Y2Ag3SnSe6 (C2/m, No. 12) / r²SCAN / imaginary part of the interband dielectric function at 3 eV 7.9 / imaginary part of the interband dielectric function at 5 eV 12
Li5CrBr4Cl4 (Cmmm, No. 65) / r2SCAN+U / magnetic moment 0.00 Bohr magnetons per atom
Ca2OTe (P4/nmm, No. 129) / r²SCAN / mean net atomic charge of Ca from Bader analysis 1.51 e / mean net atomic charge of O from Bader analysis -1.52 e / mean net atomic charge of Te from Bader analysis -1.49 e
Pd5GaSe (P4/mmm, No. 123) / r²SCAN / first-neighbor distance r(Pd–Se) 2.57 Å / first-neighbor distance r(Pd–Ga) 2.72 Å / distance between nearest palladium atoms 2.72 Å